First-principles data

1. 4H-silicon carbide in P63mc, F_{C}–N_{C} pair, 4H polytype, charge -1, spin 1/2, on the hexagonal site of C and the quasi-cubic site of C, about C1 symmetry, nucleus: C with 4 Si at 1.85 to 1.92 Å, 3.68 Å from the atom with the most spin: r²SCAN on HSE06 geometries (remark: in a test radical the isotropic part was over 25% off the all-electron value) ¹³C isotropic hyperfine parameter a_iso 22.2 MHz, axial component b of the carbon-13 hyperfine tensor (A∥ = a + 2b) 2.24 MHz
2. hydroxylated α-cristobalite SiO2(101) (single silanols, 4.9 OH/nm²), C atom (in C12H30HfN3; bonded to 2 H, N and C; one of 6 alike) of the adsorbed product of the step O-H* + Hf(NEt2)4 → O-Hf(NEt2)3* + HNEt2, at a coverage of 0.61/nm²: r²SCAN on r²SCAN+rVV10 geometries (remark: the product may have lower forms) ground-state q_Bader(C) 0.36 e, final-state partial charge on C from Bader analysis, including the charge of the core hole -0.76 e, screening electrons gained by the adsorbate with the core hole (Bader count, which overstates charge transfer) 0.08, range of initial-state C 1s core-level shifts among like atoms (max − min) 0.27 eV
3. dissociative electron ionisation of an isolated CoHF molecule giving neutral CoF, H⁺ and 2 outgoing electrons: B2GP-PLYP-D3(BJ)//ωB97X-D3(BJ) (remark: not checked against measurements; a ground state's spin is unsure) thermodynamic energy threshold E_thr at 0 K 16.65 eV
4. gas-phase dissociative ionization e⁻ + Hacnac → CH3NHC(CH2)CHC(O)CH3⁺ (rearranged) + H + 2 e⁻, parent molecule: 4-methylamino-3-penten-2-one: PBE0-D3(BJ)//ωB97X-D3(BJ) thermodynamic energy threshold E_thr at 0 K 10.70 eV
5. zinc-blende GaAs in F-43m, interstitial Mo: r²SCAN with HSE06 band edges (remark: a lower state may be missing; spin-orbit coupling matters here, and is left out; less sure for a partly filled d or f shell) ε(2+/+) − E_v 0.33 eV, E_c − ε(2+/+) 1.03 eV, ε(+/0) − E_v 0.76 eV, E_c − ε(+/0) 0.59 eV
6. cubic indium(III) phosphide in F-43m: PBEsol (partly with r²SCAN force constants) + Boltzmann transport (3- and 4-phonon and isotope scattering) (remark: only informally compared with measurements) κ_L at 200 K 95.1 W m-1 K-1, κ_L at room temperature 51.1 W m-1 K-1, κ_L at 400 K 33.3 W m-1 K-1, κ_L at 600 K 18.0 W m-1 K-1 [experimental value: thermal conductivity = 68 W/(m K) (cubic, 300 K)]
7. bare, unpassivated amorphous InGaZnO4, surface Zn atom (bonded to 3 O; 1.9 Å below the surface's top heavy atom; one of 2 alike): r²SCAN+rVV10 (remark: one small patch, and a learned potential made the glass) min. Zn-O bond distance 1.87 Å, maximum bond distance r_max(Zn–O) 1.94 Å
8. bare m-HfO2(-111) surface, surface O atom (bonded to 2 Hf, and to C of the adsorbate; level with the adsorbate-free surface's top heavy atom) beside intact adsorbed acetic acid, at a coverage of 0.76/nm²: r²SCAN on r²SCAN+rVV10 geometries (remark: at best metastable, as a reacted form is lower) ground-state q_Bader(O) -1.26 e, final-state partial charge on O from Bader analysis, including the charge of the core hole -0.75 e
9. fluorine substituting for oxygen in amorphous indium gallium zinc oxide (In:Ga:Zn = 1:4:1), O site originally coordinated by three Ga atoms at 1.83, 1.87 and 1.97 Å: HISS (remark: a learned potential made the glass; not checked against measurements; one site in one model; the ion has left its site, so it's more like an interstitial near a neutral vacancy) E_c − ε(+/-) -0.14 eV
10. bare Mo(110), etch step NF3(g) → F (on 3 Mo) + NF2 (on 1 Mo) (NF3 breaking its N-F bond), 1.12 nm² cell: RPBE//r²SCAN+rVV10 (remark: not checked against measurements) E_ads before reaction (negative = bound) 0.19 eV, ΔE from the separated reactants to the product -3.35 eV
11. aqueous cleavage of the Ge-O bond of GeF3-OSiH3 (a cluster model of SiGe's oxide) by H2O2 (keeping its O-O bond), 1 M etchant, 3 more waters treated explicitly, associative channel: ωB97M-V/SMD//B3LYP-D4 (remark: this method missed its lab check; no saddle was found, so a constrained structure stands in for it) activation free energy ΔG‡ from the isolated reactants to TS1 at 25 °C (H transfer with formation of the Ge-O bond) 35.4 kJ mol⁻¹
12. gaseous Fe(CO), name: carbonyliron: B2GP-PLYP-D3(BJ)//ωB97X-D3(BJ) (remark: this method's mean absolute error is over its lab check's limit; a ground state's spin is unsure; the neutral has a lower form) first adiabatic ionization energy 6.60 eV
13. clean (0001) facet of Ru, reaction RuO4 → RuO3* + O* at a full inhibitor layer of 1,2,4-triazole (bound by triazole → C2H3N3*; 3.8 per nm²), lateral cell area: 1.57 nm²: r²SCAN+rVV10 (remark: not checked against measurements) reaction energy to the adsorbed products, relative to the separated reactants -2.61 eV
14. splitting of chemisorbed AlCl3I into adsorbed AlCl3 and an iodine adatom on Al-terminated Al3Ta(110): rev-vdW-DF2 breaking Al-I bond distance at the TS 2.73 Å, rigid-slab imaginary frequency at the first-order saddle point, given as a positive number 74 cm^-1, transition-state net Bader charge of the adsorbate -1.14 e, ZPE difference between transition state and initial state -0.02 eV
15. corundum (aluminum oxide), point defect Ta_{Al}: r2SCAN meta-GGA d_min(Ta–O), q = 0 2.03 Å, Δr(Ta) from the lattice site, q = 0 0.08 Å, d_min(Ta–O), q = -1 2.11 Å, Δr(Ta) from the lattice site, q = -1 0.04 Å, d_min(Ta–O), q = -2 2.10 Å, Δr(Ta) from the lattice site, q = -2 0.19 Å
16. amorphous multicomponent oxide with In, Ga and Zn cations in a mole ratio of 4:2:3, O atom (bonded to 2 In, 1 Ga and 1 Zn; 2.72 Å from the defect) at an O vacancy holding one H (charge +1; as H on metal; the missing O was bonded to 3 In and 1 Zn; nearest metals In at 2.1 Å, In at 2.3 Å, Zn at 2.3 Å, In at 2.4 Å and Zn at 3.2 Å): r2SCAN meta-GGA (remark: such values missed their lab check; a learned potential made the glass) ¹⁷O C_Q 2.11 MHz, electric field gradient asymmetry parameter 0.41
17. gaseous YCl3(SMe2), name: trichloro(dimethyl sulfide)yttrium: binary-encounter-Bethe (BEB) theory on Hartree-Fock orbitals with an ωB97M-V threshold (remark: not checked against measurements; Hartree-Fock's electronic state may differ from DFT's) maximum total EI cross section 21.7 Å², electron energy at the peak of the ionisation cross section 71 eV
18. the gas-phase reaction Hf(CH3)2Cp2 + Si(O)(OSiH3)2 → Hf(OSi(OSiH3)2(cyclo[CHCHCHCHCH]))(CH3)2Cp, second reactant: a molecular model of a silanone, which is an Si=O; surface modeled: silica: transition-state theory with Eckart tunneling on ωB97M-V//ωB97X-D3(BJ) (remark: not checked against measurements; overstated, as the saddle lies below the reactants) log10 of the ratio of reaction rate to collision rate at 100 °C in the high-pressure limit -5.2, log10 of the ratio of reaction rate to collision rate at 200 °C in the high-pressure limit -5.6, log10 of the ratio of reaction rate to collision rate at 300 °C in the high-pressure limit -5.9, log10 of the ratio of reaction rate to collision rate at 400 °C in the high-pressure limit -6.1
19. the first transition state in the aqueous cleavage of the Si-N bond of Si(OH)3-NH2 (a cluster model of silicon nitride) by HF, 3 further explicit waters, etchant at 1 mol/L, associative path; at this point: Si-F forms: B3LYP-D4/C-PCM d(Si–N) for the bond to the leaving group 1.861 Å, absolute value of the imaginary frequency 92 cm^-1, Si-F distance (forming bond) 2.470 Å, angle between the incoming and leaving groups at the reaction center 180 degrees
20. amorphous multicomponent oxide with In, Ga and Zn cations in a mole ratio of 1:2:1, 18 Zn atoms, quenched, defect-free, sample ID 4: r2SCAN meta-GGA (remark: such values missed their lab check; a learned potential made the glass) mean absolute C_Q(⁶⁷Zn) (all sites) 24.2 MHz, average absolute nuclear quadrupole coupling constant (C_Q) of ⁶⁷Zn for the 17 sites with 4-fold oxygen coordination 24.4 MHz
21. reaction Cu(P(CH3)3)(acac)* + H* → Cu(P(CH3)3)* + Hacac* on Cu(111), Hacac: acetylacetone (enol), acac: acetylacetonate: RPBE//rev-vdW-DF2 (remark: this method puts whole depositions too far uphill) ΔE of reaction with adsorbates at infinite separation -0.36 eV
22. amorphous In-Ga-Zn oxide (In:Ga:Zn = 10:1:1), In atom (bonded to 6 O at 2.11 to 2.30 Å) (the higher in coupling of 2 such), defect-free, quenched sample 3: r²SCAN with semicore states (remark: such values missed their lab check, which had only other elements; a learned potential made the glass) ¹¹⁵In quadrupolar coupling constant C_Q 178 MHz
23. As-doped 4H-SiC (P6₃mc, 1.56% of Si sites substituted, 7.6×10²⁰ cm⁻³), ordered array of neutral impurities on quasi-cubic (k) sites, 4 nearest-neighbor C, pure host's r2SCAN lattice, local symmetry 3m, spin-orbit coupling neglected: LAK on r²SCAN geometries (remark: the same calculation in HSE06 missed its lab check; another form is close in energy, and other methods may prefer it) optical effective mass for E ∥ c (pure host, rigid bands, equal electron count) 0.566 m_0, optical effective mass normal to c of the undoped host at the same electron density in the rigid-band approximation 0.388 m_0
24. a 4-atom Ti cluster on Si(111), with one CH3 on each top Si atom, lowest form found, unreacted with the surface: r²SCAN+rVV10 (remark: this method missed its lab check; a much lower form may have been missed; rests on an intact structure that is metastable against reacting with the surface) E/atom above the bulk metal 2.85 eV, per-atom atomisation energy of the adsorbed cluster into gas-phase atoms, leaving the clean slab 2.03 eV, fragmentation energy into adsorbed clusters of 2 and 2 atoms 1.28 eV
25. perovskite SrTiO3 with 6 Sr replaced by Ba in a supercell of 8 formula units, monoclinic Cm, one special quasirandom structure, stress-free, pseudocubic axes a ≤ b ≤ c: DFT (PBEsol) (remark: not checked against measurements) lattice constant a 3.962 Å, lattice constant b 3.967 Å, cell parameter along the c axis 3.967 Å, V per formula unit 62.35 Å³, ⟨B–X–B⟩ angle (B = octahedral cation, X = bridging anion) 173.1 degrees, max(abs(α − 90°), abs(β − 90°), abs(γ − 90°)) 0.1 degrees
26. the reaction Mo(NH)(OH)Cl* → Mo(OH)Cl* + NH* on Mo/N-terminated β-Mo2N(001): optB88-vdW//rev-vdW-DF2 (remark: this method puts whole depositions too far uphill) ΔE of reaction with adsorbates at infinite separation -0.04 eV
27. gaseous GaH3(PH3), name: trihydrido(phosphine)gallium: ωB97M-V//ωB97X-D3(BJ) E_cation(relaxed, weakly bound fragments) − E_cation(neutral geometry) -2.10 eV
28. amorphous In-Ga-Zn oxide (In:Ga:Zn = 2:2:1), Ga atom (bonded to 4 O; 2.69 Å from the defect) at interstitial H (charge -1; as H on metal; nearest metals In at 1.8 Å, Ga at 2.7 Å, In at 2.9 Å, Ga at 3.3 Å and Ga at 3.7 Å): HSE06 on r²SCAN geometries (remark: such values missed their lab check; a learned potential made the glass; usually not the lowest form at this charge; includes a lasting rearrangement of the glass) NQCC C_Q for Ga-71 16.6 MHz
29. two-atom system of uncharged P and Ge in free space, ΔE = E_pair − ΣE_atom, lowest electronic state identified: scalar-relativistic MP2 (remark: not checked against measurements) interaction potential at an internuclear distance of 1.1 Å 47.46 eV, interaction potential at an internuclear distance of 1.2 Å 30.39 eV, interaction potential at an internuclear distance of 1.3 Å 18.60 eV, interaction potential at an internuclear distance of 1.4 Å 10.48 eV, interaction potential at an internuclear distance of 1.5 Å 5.002 eV, interaction potential at an internuclear distance of 1.6 Å 1.419 eV
30. perovskite (BaTiO3)_8 cell with Al occupying 1 and Ta occupying 1 of the Ti positions, most stable configuration found, fully relaxed cell, monoclinic Cm, pseudocubic a ≤ b ≤ c, monodomain, constant strain, T = 0 K: DFT-LDA (remark: the same calculation in r2SCAN+rVV10 missed its lab check; seems to include a switch that may be irreversible; the cell is polar, so this may be a frozen ferroelectric's response) dielectric constant along c between fields of ±1 MV/cm 160, field-induced polarization at 1 MV/cm along c (stiffer field polarity) 5.74 μC/cm², stored energy density U for a 1 MV/cm field in the less polarizable sense of the c axis 2.63 J/cm³, P_ind (1 MV/cm, c axis, softer polarity) 22.39 μC/cm², capacitive energy density at a c-axis field of 1 MV/cm (dielectrically softer polarity) 3.07 J/cm³
31. amorphous In-Ga-Zn oxide (In:Ga:Zn = 5:1:3), In atom (bonded to 5 O; to 6 O without the defect; 2.56 Å from the defect) at an O vacancy holding two H (charge +2; as one H on metal and a hydroxyl; the missing O was bonded to 3 In and 1 Zn; nearest metals In at 2.0 Å, In at 2.5 Å, In at 2.6 Å, Zn at 2.6 Å and In at 3.6 Å): LAK on r²SCAN geometries (remark: such values missed their lab check, which had only other elements; a learned potential made the glass) ¹¹⁵In quadrupolar coupling constant C_Q -94 MHz
32. parallel bilayer of PtS2 on H-MoTe2 in AbA BcA stacking, bottom-up stacking notation, uppercase anions, strained into a commensurate 1×1 cell: r²SCAN+rVV10 (remark: not checked against measurements) computed band gap 0.83 eV